Simulation summary

At the HSE06+D3 level, C$_{8}$H$_{6}$Te$_{2}$ [P2$_{1}$/c] shows a mass per unit volume of 2.643 g/cc, a mean nearest-neighbor separation of 1.240 Å, an a-axis length of 9.712 Å, a unit-cell parameter b of 5.985 Å, a c-axis length of 8.292 Å and a lattice parameter β (conventional cell) of 111.3 °.
At the r2SCAN level, tantalum diarsenide (TaAs$_{2}$) [C2/m] (+3% axial strain along [010] at fixed cross-section) shows a mean nearest-neighbor separation of 2.622 Å, a smallest first-neighbour distance of tantalum of 2.683 Å and a maximum distance from Ta to its first-shell neighbors of 3.525 Å.
According to optB86b-vdW, Sc$_{5}$RhPd$_{4}$ [P4/mmm] (remark: doubtful: it includes the strain energy of another functional's geometry) has an E$_{f}$ of -0.93 eV atom⁻¹.
At the PBEsol+DMFT level, YCo2B2 [Fddd] shows a calculated energy gap of 0.00 eV.
At the r2SCAN+rVV10 level, MoSn$_{3}$S$_{8}$ [P3m1] shows an E$_{f}$ of -0.56 eV atom⁻¹.
At the r2SCAN level, Mo$_{3}$Cr$_{5}$ [P4/mmm] shows a mass per unit volume of 8.745 g/cc, a mean nearest-neighbor separation of 2.546 Å, an a-axis length of 2.963 Å, a c-axis length of 11.85 Å and an avg. NN distance at the Mo site (8 neighbors) of 2.586 Å.
According to evGW0@r2SCAN, Cs$_{2}$Rb$_{2}$KCuSb$_{2}$ [R$\bar{3}$m] (-2% equibiaxial strain in (10$\bar{1}$0)) has a calculated min. direct gap of 1.931 eV.
At the LDA level, PdNi$_{2}$InSb [P3m1] shows an E$_{f}$ of -0.27 eV atom⁻¹.
At the PET-OMat-S (machine-learned potential) level, RuNi$_{2}$Pt$_{2}$Pd [P4/mmm] shows an elastic stiffness coefficient c$_{44}$ of 120.9 GPa, a VRH Poisson's ratio of 0.311, a longitudinal wave speed c$_{L}$ in a polycrystal of 4.817 km s⁻¹, a polycrystalline shear wave velocity of 2.525 km s⁻¹ and a Debye temperature Θ$_{D}$ from the average sound velocity of 351.4 K.
At the rev-vdW-DF2 level, MnGeO$_{2}$ [P4/nmm] shows a magnetization M of 0.99 Bohr magnetons per atom.
At the PBEsol level, Ba4Mg3Zn [P4/mmm] shows a V/N of 37.1 A^3/atom.
According to vdW-DF-cx, Hf2SnGeO8 [Pmmm] (remark: doubtful: it includes the strain energy of another functional's geometry) has an energy relative to the Immm ordering of 14.62 meV atom⁻¹.
At the SCAN level, Co$_{2}$NiAl [Fm$\bar{3}$m] (-0.8% uniaxial strain parallel to [111]) shows a DOS near E$_{F}$ (about ±0.2 eV) of 0.314 states/eV per atom, an average band velocity magnitude at E$_{F}$ of 5.193 10⁵ m/s, a spin polarization around the Fermi energy of 24.60 % and a highest spin moment of any atom of 1.240 μ_B.
At the WC level, Zr$_{2}$MoC$_{2}$ [P$\bar{6}$m2] (constrained to the Ti$_{2}$MoC$_{2}$ lattice) shows a DOS near E$_{F}$ (about ±0.2 eV) of 0.306 states/eV per atom.
According to HSE06, InAl$_{4}$N$_{2}$P$_{3}$ [R3m] (+2% equibiaxial strain in (0001)) has a relative change in the (0001) interplanar spacing of -1.117 %.
According to PBEsol, Y$_{3}$C [R$\bar{3}$m] (at 0.5 gigapascals) has a DOS near E$_{F}$ (about ±0.2 eV) of 1.055 states/eV per atom and an average band velocity magnitude at E$_{F}$ of 1.956 10⁵ m/s.